Simulation summary

| crystal | case | method | remark | result |
|---|---|---|---|---|
| amorphous In-Ga-Zn oxide (In:Ga:Zn = 2:1:1) | O atom (neighbours Ga at 2.06 Å (which has 5 O), Zn at 2.09 Å (5 O), In at 2.11 Å (6 O), In at 2.23 Å (6 O)), defect-free, quenched sample 2, rearranged to a lower form, 1 eV broadening, energy scale calibrated to ZnO's measured peak | r²SCAN with a full core hole | such values missed their lab check; a learned potential made the glass | O K-edge absorption onset at a cross section of 0.25 Mb 531.85 eV; O K-edge XAS centroid (528–548 eV) 538.36 eV; 1st peak energy in O K-XANES (of 3 peaks) 535.2 eV; energy of the 2nd of 3 peaks in the O K-edge XANES 537.3 eV; O K-edge XANES peak position (peak 3 of 3) 541.7 eV |
| glassy InGaZnO4 | O atom (neighbours Ga at 1.80 Å (which has 4 O), Zn at 1.90 Å (4 O), Zn at 1.95 Å (4 O)), defect-free quenched configuration #2, spectral broadening 1 eV, measured ZnO peak used as the energy calibration standard | r²SCAN with half a core hole | such values missed their lab check; a learned potential made the glass | O K-edge absorption onset at a cross section of 0.25 Mb 532.45 eV; O K-edge XAS centroid (528–548 eV) 538.84 eV; energy of the absorption maximum in the single-peaked O K-edge spectrum 535.7 eV |
| glassy Ga2O3 | O atom (neighbours Ga at 1.84 Å (which has 4 O), Ga at 1.96 Å (5 O), Ga at 2.04 Å (4 O); 2.48 Å from the defect) at an O vacancy (charge 0; the missing O was bonded to 3 Ga; nearest metals Ga at 1.4 Å, Ga at 1.6 Å, Ga at 2.1 Å, Ga at 3.0 Å and Ga at 3.4 Å), broadening of 1 eV, energy axis shifted so the ZnO peak matches experiment | r²SCAN with half a core hole | such values missed their lab check; a learned potential made the glass | O K-edge absorption onset at a cross section of 0.25 Mb 531.89 eV; O K-edge XAS centroid (528–548 eV) 538.69 eV; 1st peak energy in O K-XANES (of 3 peaks) 534.6 eV; energy of the 2nd of 3 peaks in the O K-edge XANES 538.5 eV; O K-edge XANES peak position (peak 3 of 3) 542.6 eV |
| amorphous In-Ga-Zn oxide (In:Ga:Zn = 3:1:1) | O atom (neighbours Zn at 1.96 Å (which has 4 O), Zn at 2.01 Å (4 O), Zn at 2.03 Å (4 O), Zn at 2.05 Å (4 O)), defect-free, quenched sample 4, 1 eV broadening, energy scale calibrated to ZnO's measured peak | LAK with a full core hole on r²SCAN geometries | such values missed their lab check; a learned potential made the glass | O K-edge absorption onset at a cross section of 0.25 Mb 532.23 eV; O K-edge XAS centroid (528–548 eV) 538.23 eV; 1st peak energy in O K-XANES (of 2 peaks) 534.4 eV; energy of the 2nd of 2 peaks in the O K-edge XANES 545.0 eV |
| amorphous indium gallium oxide with an atomic In:Ga ratio of 3:1 | O atom (neighbours In at 2.04 Å (which has 6 O), In at 2.10 Å (6 O), In at 2.11 Å (6 O)), defect-free quenched configuration #3, spectral broadening 1 eV, measured ZnO peak used as the energy calibration standard | LAK with a full core hole on r²SCAN geometries | such values missed their lab check; a learned potential made the glass | O K-edge absorption onset at a cross section of 0.25 Mb 530.96 eV; O K-edge XAS centroid (528–548 eV) 538.44 eV; 1st peak energy in O K-XANES (of 2 peaks) 533.0 eV; energy of the 2nd of 2 peaks in the O K-edge XANES 538.3 eV |
| amorphous In-Ga-Zn oxide (In:Ga:Zn = 1:3:6) | O atom (neighbours Ga at 1.87 Å (which has 4 O), Zn at 1.90 Å (4 O), Zn at 1.95 Å (4 O), Zn at 2.21 Å (4 O)), defect-free, quenched sample 3, 1 eV broadening, energy scale calibrated to ZnO's measured peak | LAK with a full core hole on r²SCAN geometries | such values missed their lab check; a learned potential made the glass | O K-edge absorption onset at a cross section of 0.25 Mb 532.70 eV; O K-edge XAS centroid (528–548 eV) 538.50 eV; 1st peak energy in O K-XANES (of 3 peaks) 534.5 eV; energy of the 2nd of 3 peaks in the O K-edge XANES 537.3 eV; O K-edge XANES peak position (peak 3 of 3) 543.4 eV |
| amorphous InGaZnO_x (In/Ga/Zn molar ratio 4/2/3) | O atom (of a hydroxyl; neighbours Zn at 2.02 Å (which has 4 O), Zn at 2.05 Å (4 O), In at 2.30 Å (6 O); H at 0.993 Å; 0.99 Å from the defect) at interstitial H (charge +1; as a hydroxyl; nearest metals Zn at 2.3 Å, Zn at 2.4 Å, In at 2.7 Å, In at 2.8 Å and Ga at 2.9 Å), broadening of 1 eV, energy axis shifted so the ZnO peak matches experiment | r²SCAN with half a core hole | such values missed their lab check; a learned potential made the glass; the structure isn't a minimum in HSE06; includes a lasting rearrangement of the glass | O K-edge absorption onset at a cross section of 0.25 Mb 533.61 eV; O K-edge XAS centroid (528–548 eV) 540.07 eV; 1st peak energy in O K-XANES (of 3 peaks) 536.7 eV; energy of the 2nd of 3 peaks in the O K-edge XANES 538.8 eV; O K-edge XANES peak position (peak 3 of 3) 541.2 eV |
| glassy In2O3 | O atom (neighbours In at 2.15 Å (which has 6 O), In at 2.15 Å (5 O), In at 2.22 Å (6 O), In at 2.60 Å (5 O)), defect-free quenched configuration #1, spectral broadening 1 eV, measured ZnO peak used as the energy calibration standard | r²SCAN with half a core hole | such values missed their lab check; a learned potential made the glass | O K-edge absorption onset at a cross section of 0.25 Mb 531.08 eV; O K-edge XAS centroid (528–548 eV) 537.91 eV; 1st peak energy in O K-XANES (of 3 peaks) 533.1 eV; energy of the 2nd of 3 peaks in the O K-edge XANES 537.4 eV; O K-edge XANES peak position (peak 3 of 3) 539.3 eV |
| amorphous InGaZnO_x (In/Ga/Zn molar ratio 1/1/2) | O atom (neighbours Ga at 1.89 Å (which has 4 O), Zn at 1.97 Å (5 O), Zn at 2.06 Å (4 O), In at 2.63 Å (6 O); 2.02 Å from the defect) at an O vacancy (charge +2; the missing O was bonded to 2 In and 2 Zn; nearest metals Zn at 2.0 Å, In at 2.4 Å, In at 2.4 Å, Zn at 3.0 Å and Ga at 3.4 Å), broadening of 1 eV, energy axis shifted so the ZnO peak matches experiment | LAK with a full core hole on r²SCAN geometries | such values missed their lab check; a learned potential made the glass; includes a lasting rearrangement of the glass | O K-edge absorption onset at a cross section of 0.25 Mb 531.59 eV; O K-edge XAS centroid (528–548 eV) 538.27 eV; 1st peak energy in O K-XANES (of 3 peaks) 532.6 eV; energy of the 2nd of 3 peaks in the O K-edge XANES 535.4 eV; O K-edge XANES peak position (peak 3 of 3) 541.9 eV |
| amorphous InGaZnO_x (In/Ga/Zn molar ratio 3/1/2) | O atom (neighbours In at 2.04 Å (which has 5 O), In at 2.07 Å (5 O), In at 2.08 Å (5 O)), defect-free quenched configuration #3, spectral broadening 1 eV, measured ZnO peak used as the energy calibration standard | LAK with a full core hole on r²SCAN geometries | such values missed their lab check; a learned potential made the glass | O K-edge absorption onset at a cross section of 0.25 Mb 531.49 eV; O K-edge XAS centroid (528–548 eV) 538.46 eV; 1st peak energy in O K-XANES (of 2 peaks) 533.3 eV; energy of the 2nd of 2 peaks in the O K-edge XANES 546.7 eV |
| amorphous InGaZnO_x (In/Ga/Zn molar ratio 5/1/3) | O atom (neighbours Zn at 2.07 Å (which has 4 O), In at 2.13 Å (5 O), In at 2.17 Å (6 O), In at 2.18 Å (6 O)), defect-free quenched configuration #4, spectral broadening 1 eV, measured ZnO peak used as the energy calibration standard | r²SCAN with a full core hole | such values missed their lab check; a learned potential made the glass | O K-edge absorption onset at a cross section of 0.25 Mb 531.68 eV; O K-edge XAS centroid (528–548 eV) 538.23 eV; 1st peak energy in O K-XANES (of 3 peaks) 533.6 eV; energy of the 2nd of 3 peaks in the O K-edge XANES 535.3 eV; O K-edge XANES peak position (peak 3 of 3) 539.0 eV |
| amorphous InGaZnO_x (In/Ga/Zn molar ratio 4/1/1) | O atom (of a hydroxyl; neighbours Zn at 1.99 Å (which has 5 O), Ga at 2.07 Å (5 O), In at 2.24 Å (6 O); H at 1.025 Å; 1.03 Å from the defect) at interstitial H (charge +1; as a hydroxyl; nearest metals Zn at 2.3 Å, In at 2.6 Å, Ga at 2.7 Å, In at 2.7 Å and In at 2.9 Å), broadening of 1 eV, energy axis shifted so the ZnO peak matches experiment | r²SCAN with a full core hole | such values missed their lab check; a learned potential made the glass; includes a lasting rearrangement of the glass | O K-edge absorption onset at a cross section of 0.25 Mb 533.22 eV; O K-edge XAS centroid (528–548 eV) 539.90 eV; 1st peak energy in O K-XANES (of 2 peaks) 534.4 eV; energy of the 2nd of 2 peaks in the O K-edge XANES 540.7 eV |
| amorphous InGaZnO_x (In/Ga/Zn molar ratio 1/3/2) | O atom (neighbours Ga at 1.85 Å (which has 5 O), Zn at 1.92 Å (4 O), Zn at 1.94 Å (4 O)), defect-free quenched configuration #3, spectral broadening 1 eV, measured ZnO peak used as the energy calibration standard | LAK with a full core hole on r²SCAN geometries | such values missed their lab check; a learned potential made the glass | O K-edge absorption onset at a cross section of 0.25 Mb 532.10 eV; O K-edge XAS centroid (528–548 eV) 538.67 eV; 1st peak energy in O K-XANES (of 3 peaks) 534.8 eV; energy of the 2nd of 3 peaks in the O K-edge XANES 540.3 eV; O K-edge XANES peak position (peak 3 of 3) 543.6 eV |
| amorphous In-Ga-Zn oxide (In:Ga:Zn = 10:1:1) | O atom (of a hydroxyl; neighbours In at 2.07 Å (which has 6 O), In at 2.26 Å (6 O); H at 0.984 Å; 0.98 Å from the defect) at interstitial H (charge +1; as a hydroxyl; nearest metals Ga at 2.4 Å, In at 2.6 Å, In at 2.9 Å, In at 3.1 Å and In at 3.3 Å), 1 eV broadening, energy scale calibrated to ZnO's measured peak | r²SCAN with half a core hole | such values missed their lab check; a learned potential made the glass; includes a lasting rearrangement of the glass | O K-edge absorption onset at a cross section of 0.25 Mb 532.76 eV; O K-edge XAS centroid (528–548 eV) 539.92 eV; 1st peak energy in O K-XANES (of 2 peaks) 535.8 eV; energy of the 2nd of 2 peaks in the O K-edge XANES 541.1 eV |
| amorphous In-Ga-Zn oxide (In:Ga:Zn = 5:1:6) | O atom (of a hydroxyl; neighbours Zn at 2.10 Å (which has 4 O), In at 2.25 Å (6 O), In at 2.32 Å (6 O); H at 0.973 Å; 0.97 Å from the defect) at interstitial H (charge +1; as a hydroxyl; nearest metals Zn at 2.3 Å, Zn at 2.5 Å, In at 2.5 Å, In at 2.7 Å and In at 2.9 Å), 1 eV broadening, energy scale calibrated to ZnO's measured peak | r²SCAN with a full core hole | such values missed their lab check; a learned potential made the glass | O K-edge absorption onset at a cross section of 0.25 Mb 533.49 eV; O K-edge XAS centroid (528–548 eV) 538.77 eV; 1st peak energy in O K-XANES (of 2 peaks) 535.5 eV; energy of the 2nd of 2 peaks in the O K-edge XANES 538.5 eV |
| amorphous In-Ga-Zn oxide (In:Ga:Zn = 1:2:1) | mean spectrum of 8 random O atoms, defect-free, quenched sample 2, 1 eV broadening, energy scale calibrated to ZnO's measured peak | LAK with a full core hole on r²SCAN geometries | such values missed their lab check; a learned potential made the glass | O K-edge absorption onset at a cross section of 0.25 Mb 531.92 eV; O K-edge XAS centroid (528–548 eV) 538.68 eV; 1st peak energy in O K-XANES (of 2 peaks) 535.0 eV; energy of the 2nd of 2 peaks in the O K-edge XANES 537.6 eV |
| amorphous indium zinc oxide with an atomic In:Zn ratio of 1:3 | O atom (neighbours Zn at 2.02 Å (which has 4 O), Zn at 2.04 Å (4 O), In at 2.13 Å (5 O), In at 2.57 Å (6 O), In at 2.62 Å (5 O); 1.77 Å from the defect) at an O vacancy (charge +2; the missing O was bonded to 3 In and 1 Zn; nearest metals In at 2.0 Å, In at 2.2 Å, In at 2.6 Å, Zn at 2.8 Å and Zn at 2.9 Å), broadening of 1 eV, energy axis shifted so the ZnO peak matches experiment | r²SCAN with a full core hole | such values missed their lab check; a learned potential made the glass; includes a lasting rearrangement of the glass | O K-edge absorption onset at a cross section of 0.25 Mb 531.12 eV; O K-edge XAS centroid (528–548 eV) 538.42 eV; 1st peak energy in O K-XANES (of 3 peaks) 532.6 eV; energy of the 2nd of 3 peaks in the O K-edge XANES 537.4 eV; O K-edge XANES peak position (peak 3 of 3) 547.1 eV |
| amorphous indium gallium oxide with an atomic In:Ga ratio of 1:1 | O atom (neighbours Ga at 1.89 Å (which has 4 O), Ga at 2.09 Å (5 O), In at 2.16 Å (6 O), In at 2.21 Å (5 O)), defect-free quenched configuration #3, spectral broadening 1 eV, measured ZnO peak used as the energy calibration standard | r²SCAN with half a core hole | such values missed their lab check; a learned potential made the glass | O K-edge absorption onset at a cross section of 0.25 Mb 532.15 eV; O K-edge XAS centroid (528–548 eV) 539.10 eV; 1st peak energy in O K-XANES (of 4 peaks) 534.2 eV; energy of the 2nd of 4 peaks in the O K-edge XANES 537.3 eV; O K-edge XANES peak position (peak 3 of 4) 539.9 eV; photon energy of the 4th of 4 absorption maxima at the oxygen K edge 544.9 eV |
| amorphous InGaZnO_x (In/Ga/Zn molar ratio 1/1/4) | O atom (neighbours Ga at 1.83 Å (which has 4 O), Zn at 1.92 Å (4 O), In at 2.28 Å (6 O)), 1 eV broadening applied, energies calibrated with the experimental ZnO peak, for defect-free quenched realization 2 after reorganising to a lower-energy structure | r²SCAN with half a core hole | such values missed their lab check; a learned potential made the glass | O K-edge absorption onset at a cross section of 0.25 Mb 531.55 eV; O K-edge XAS centroid (528–548 eV) 538.77 eV; 1st peak energy in O K-XANES (of 5 peaks) 534.2 eV; energy of the 2nd of 5 peaks in the O K-edge XANES 535.7 eV; O K-edge XANES peak position (peak 3 of 5) 538.5 eV; photon energy of the 4th of 5 absorption maxima at the oxygen K edge 540.2 eV |